Simulation summary

Se4SnZn2 in I-4 / r2SCAN+rVV10 / rms displacement at 298 K (Zn, c) 0.117 Å / rms displacement at 298 K (Zn, perpendicular to c) 0.119 Å / rms displacement at 298 K (Sn, c) 0.102 Å / rms displacement at 298 K (Sn, perpendicular to c) 0.098 Å / rms displacement at 298 K (Se, c) 0.103 Å / rms displacement at 298 K (Se, perpendicular to c) 0.107 Å
chopinite magnesium phosphate in P21/c / r2SCAN / rms displacement at 298 K (Mg, a) 0.081 Å / rms displacement at 298 K (Mg, b) 0.074 Å / rms displacement at 298 K (Mg, c) 0.076 Å / rms displacement at 298 K (P, a) 0.067 Å / rms displacement at 298 K (P, b) 0.060 Å / rms displacement at 298 K (P, c) 0.063 Å
Na4P3 in Cmcm / r2SCAN / rms displacement at 298 K (Na, a) 0.139 Å / rms displacement at 298 K (Na, b) 0.162 Å / rms displacement at 298 K (Na, c) 0.162 Å / rms displacement at 298 K (P, a) 0.117 Å / rms displacement at 298 K (P, b) 0.121 Å / rms displacement at 298 K (P, c) 0.110 Å
ZnSnSb2 in I-42d / r2SCAN+rVV10 / rms displacement at 298 K (Zn, c) 0.125 Å / rms displacement at 298 K (Zn, perpendicular to c) 0.127 Å / rms displacement at 298 K (Sn, c) 0.111 Å / rms displacement at 298 K (Sn, perpendicular to c) 0.112 Å / rms displacement at 298 K (Sb, c) 0.110 Å / rms displacement at 298 K (Sb, perpendicular to c) 0.110 Å